r2SCAN+rVV10 gives an unsupported (101) nanosheet comprising 8 cationic layers of orthorhombic Pca21-ZrO2 (polar axis [001], H2O-covered surfaces (4 H2O/37 Å² each)) (remark: the same calculation in HSE06 missed its lab check; it may have no barrier to the lower form; some molecules are loosely bound and turn easily; sensitive to the arrangement of H; only metastable; the k-mesh can miss a band edge) a bulk-referenced ionization potential of the positively polarized surface of 4.62 eV and a bulk-based ionization potential (IP) of the negative polar face of 7.52 eV.

HSE06 on r2SCAN+rVV10 geometries predicts that an unsupported (010) nanosheet comprising 6 cationic layers of orthorhombic Pca21-Hf0.5Zr0.5O2 (polarization along the c axis, alternating Hf/Zr layers, coverage of 3 H2O per 27 Å² on each surface) (remark: this method missed its lab check; some molecules are loosely bound and turn easily; sensitive to the arrangement of H; the k-mesh can miss a band edge) has an ionization energy from the bulk VBM averaged over both surfaces of 7.12 eV.

r2SCAN+rVV10 predicts that an unsupported (111) nanosheet comprising 5 cationic layers of orthorhombic Pca21-HfO2 (polar axis along c, 1 O per surface replaced by 2 Cl each, per 45 Å² cell) (remark: the same calculation in HSE06 missed its lab check; the k-mesh can miss a band edge) has a bulk-referenced ionization potential of the positively polarized surface of 7.15 eV and a bulk-based ionization potential (IP) of the negative polar face of 9.20 eV.